{"compound": "tetragonal Mg4In3", "space_group": "#139", "method": "DFT (r2SCAN)", "hyperbolic bandwidth [eV]": 0.00, "mean ε2 over 800–2500 nm (interband only, no Drude term)": 61}
{"compound": "orthorhombic Ca2NiCu2", "space_group": "#71", "method": "DFT (r2SCAN)", "hyperbolic bandwidth [eV]": 0.00, "mean ε2 over 800–2500 nm (interband only, no Drude term)": 25}
{"compound": "hexagonal YNi3Al2", "space_group": "#191", "method": "DFT (r2SCAN)", "hyperbolic bandwidth [eV]": 0.00, "mean ε2 over 800–2500 nm (interband only, no Drude term)": 39}
{"compound": "orthorhombic V6Mo5Pt", "space_group": "#71", "method": "DFT (r2SCAN)", "hyperbolic bandwidth [eV]": 0.00, "mean ε2 over 800–2500 nm (interband only, no Drude term)": 69}
{"compound": "monoclinic Ni8GeAs2", "space_group": "#12", "method": "DFT (r2SCAN)", "hyperbolic bandwidth [eV]": 0.00, "mean ε2 over 800–2500 nm (interband only, no Drude term)": 40}
{"compound": "hexagonal BiNi2Te2", "space_group": "#194", "method": "r2SCAN+rVV10", "hyperbolic bandwidth [eV]": 0.00, "mean ε2 over 800–2500 nm (interband only, no Drude term)": 42}
{"compound": "monoclinic Cu5Zn2Ga2", "space_group": "#12", "method": "DFT (r2SCAN)", "hyperbolic bandwidth [eV]": 0.00, "mean ε2 over 800–2500 nm (interband only, no Drude term)": 43}
{"compound": "tetragonal ordered LaAg2Ga0.5Al1.5", "space_group": "#115", "method": "DFT (r2SCAN)", "hyperbolic bandwidth [eV]": 0.00, "mean ε2 over 800–2500 nm (interband only, no Drude term)": 31}